PBEsol with a finer k-mesh on r2SCAN+rVV10 geometries gives a shorted capacitor of wurtzite Al0.86Sc0.14N (0001) between Mo-ended MoN(0001) electrodes (8 cation planes thick, ordered alloy with zigzag chains of the rarer cation, NiAs-type MoN strained to fit the film, abrupt single-domain model) (remark: the same calculation in HSE06 missed its lab check) a conduction-band offset from the electrode Fermi level (P away from the interface) of 1.22 eV, an electron injection barrier at the electrode to which the polarization points of 1.79 eV, a hole Schottky barrier height with polarization pointing away from the interface of 2.18 eV and a p-type SBH (polarization into the interface) of 1.62 eV.

DFT-r2SCAN predicts that rutile GeO2 (P42/mnm) with Ce at 4.17% of the Ge positions and a dopant density of 1.5 × 10²¹ /cm³ (supercell with periodic neutral dopants, lattice constants from r2SCAN for the undoped host, mmm site, no spin-orbit) (remark: not checked against measurements; another form is close in energy, and other methods may prefer it) has a theoretical mean energy of the Ce f level in the gap (above the valence band edge) of 2.57 eV, a theoretical bottom of the Ce f level in the gap (above the valence band edge) of 2.57 eV, a theoretical top of the Ce f level in the gap (above the valence band edge) of 2.57 eV, a filling of the Ce f level in the gap of 0.0 % and a share on Ce of the Ce f level in the gap of 99 %.

DFT-r2SCAN gives C_O-H complex near the a-SiO2/a-InGaZnO4 interface (6.4 Å from interface 2 on the amorphous InGaZnO4 side) (remark: one site in one model; the glass itself may hold the carrier; includes a wider rearrangement of the stack; an unsure charge correction; its depth differs with its charge; the same calculation in HSE06 missed its lab check) a trap energy E_T − E_V for the +7/+5 transition, with respect to the a-InGaZnO4 valence band of 1.25 eV.

LAK on r2SCAN geometries gives an O atom (bonded to 1 In and 3 Ga at 1.88 to 2.21 Å) in amorphous In-Ga oxide (In:Ga = 1:5) (defect-free, quenched sample 6) (remark: such values missed their lab check; a learned potential made the glass) a C_Q (e²qQ/h) of ¹⁷O of -2.28 MHz.

PBEsol ΔSCF on r2SCAN+rVV10 geometries gives a C atom (in C5H7O2; bonded to H and 2 C) of reacted acetylacetone (enol) (split into C5H7O2 (on La) and H (on O)) on pristine (0001) facet of hexagonal-phase La2O3 (adsorbed at an areal density of 0.83/nm²) (remark: not checked against measurements; other products may be lower; a little less sure, as it converged slowly) a C 1s binding energy shift relative to C bonded to H and 2 C in gas-phase acetylacetone of -1.16 eV.

DFT-r2SCAN gives P-4m2 GaAlAs2 with 6.8×10²⁰ Te atoms/cm³ occupying 3.12% of the As positions (chemically ordered alloy, periodic neutral impurities, r2SCAN lattice of the undoped host, spin-orbit coupling neglected) (remark: the same calculation in HSE06 missed its lab check) a Burstein–Moss shift of the undoped host at the same electron concentration in the rigid-band approximation of 0.374 eV, an electron effective mass from the plasma frequency (undoped host, rigid bands, same n) of 0.329 mₑ and a ħω_p (unscreened, undoped host in the RBA, equal electron density) of 1.69 eV.

ωB97M-V/SMD//B3LYP-D4 with no outer waters predicts that aqueous [Cu(C9H6NO)(H2O)] (distorted T-shaped, singlet, ligand bound by 1 phenolic O and 1 ring N; ligand, in any protonation state: 8-hydroxyquinolinate) has a partial charge on Cu from IAO population analysis of 0.72 e, an intrinsic atomic orbital charge on the 8-hydroxyquinolinate ligand of -0.82 e, a net IAO charge on the coordinated water molecule of 0.10 e and a most positive IAO partial charge among the hydrogen atoms of 0.441 e.

TASK predicts that an N vacancy near the interface of SiO2 on GaN(1-100) (3.3 Å into the GaN from interface 1, at a site bonded to 4 Ga) (remark: one site in one model; the same calculation in HSE06 missed its lab check) has an effective U for charge state +2 of -0.15 eV, an effective U for charge state +1 of 2.63 eV and an effective U for charge state 0 of 0.12 eV.

DFT-PBEsol predicts that an isolated 2.2 nm thick (111) slab of cubic Ni (nickel) (Fm-3m, no. 225) (11-layer slab at 300 K, current in the [10-1] direction, from site projections within atomic spheres) has a layer-resolved ballistic conductance fraction (layer 1 from the top) of 9.6 %, a layer-resolved ballistic conductance fraction (layer 2 from the top) of 8.8 %, a layer-resolved ballistic conductance fraction (layer 3 from the top) of 8.5 %, a layer-resolved ballistic conductance fraction (layer 4 from the top) of 9.1 %, a layer-resolved ballistic conductance fraction (layer 5 from the top) of 9.4 % and a layer-resolved ballistic conductance fraction (layer 6 from the top) of 9.2 %.

PBEsol at r2SCAN's lattice gives an arsenic-on-gallium antisite complexed with a silicon-on-gallium substitution in zinc-blende gallium monoarsenide (F-43m, no. 216) (charge +1, Cs symmetry, local vibrational mode: the 3rd highest of 3) (remark: the cell may be too small) an ω_harm (64-site cell, 1 k-point) of 358 cm⁻¹.

r2SCAN+rVV10 gives a vertically stacked bilayer of ZrSSe over HfSe2 (ZrSSe ordered Se-Zr-S from below) at the midway point between AbC AcB and AbC BaC stacking (atomic planes listed from the bottom, A/B/C for anions, layers strained to share one in-plane unit cell) (remark: not checked against measurements) a total energy relative to the AbC AcB stacking of 12.85 meV per unit cell, a van der Waals gap (distance between facing atomic planes) of 3.271 Å and a potential step ΔV (upper minus lower vacuum) of 44.8 mV.

harmonic transition-state theory on r2SCAN+rVV10//rev-vdW-DF2 predicts that the reaction Ir(MeCp)(chd)* → Ir(cyclo[C(CH2)CHCHCHCH])(chd)* + H* on Ir(211) precovered with 7.7 O per nm² (1.82 nm² cell, chd: 1,3-cyclohexadiene) (remark: the same calculation in rev-vdW-DF2 missed its lab check on clean surfaces' barriers; an adsorbate's ring lies on the surface, and has nearly left its metal; an adsorbed state may be short-lived; may be too fast, as any rise to the separated fragments isn't counted) has a base-10 logarithm of the forward reaction rate constant in s⁻¹ at 200 °C of 4.6, a base-10 logarithm of the forward reaction rate constant in s⁻¹ at 300 °C of 6.0 and a base-10 logarithm of the forward reaction rate constant in s⁻¹ at 400 °C of 7.0.

rev-vdW-DF2//r2SCAN+rVV10 gives the reaction CH3* + H* → CH4(g) (recombinative desorption) at two bonded surface atoms (Ga-CH3 and N-H) on Al0.5Ga0.5N (10-10) surface, otherwise clean (1.27 nm² supercell) (remark: r2SCAN+rVV10 missed its lab check on barriers; one random arrangement of the alloy) an E_act of 2.30 eV and a reverse activation energy from the adsorbed products of 1.04 eV.

DFT-r2SCAN gives a Zn atom (bonded to 4 O; 2.11 Å from the defect) at an O vacancy (charge 0; the missing O was bonded to 2 In and 2 Zn; nearest metals Zn at 2.1 Å, Zn at 2.2 Å, In at 2.3 Å, In at 2.6 Å and Zn at 3.3 Å) in amorphous In-Zn-O with In:Zn = 1:2 (remark: not checked against measurements; a learned potential made the glass; with the core hole its sign may differ) an initial-state Zn 1s binding energy relative to the average for zinc in the defect-free film of 0.09 eV and a Zn 1s binding energy shift in the initial-state approximation, relative to the same atom without the defect of -0.32 eV.

ωB97X-D3(BJ) predicts that the gas-phase oxidative addition NbHCp2 + SiH4 → NbH2(SiH3)Cp2 has a Hirshfeld atomic charge q(Nb) in the product of 0.39 e.

r2SCAN+rVV10 with HSE06 band edges gives Br on Te's site in 2H-MoTe2 (P63/mmc) (in the growth that favours it most, with chemical potentials relative to the elements of -1.08 eV for Br and -0.35 eV for Te) (remark: not checked against measurements) an E_f(q = +1, E_F = E_VBM) of 0.39 eV, an E_f(q = 0, E_F = E_VBM) of 1.40 eV, an E_f(q = -1, E_F = E_VBM) of 2.63 eV and an energy of defect formation with the Fermi level at the gap centre of 0.99 eV.